First-principles data

When rhodium at an interstitial site in GaN (gallium mononitride) (charge 0, spin 1/2, about C1 symmetry, nucleus: Ga with 4 N at 1.85 to 1.95 Å, 3.52 Å from the atom with the most spin) is calculated with PBEsol on HSE06 geometries (remark: the isotropic part lacks core polarization), the gallium-69 contact hyperfine constant is 62.2 MHz and the axial hyperfine coupling constant b of ⁶⁹Ga (with A∥ = a + 2b) is 6.86 MHz.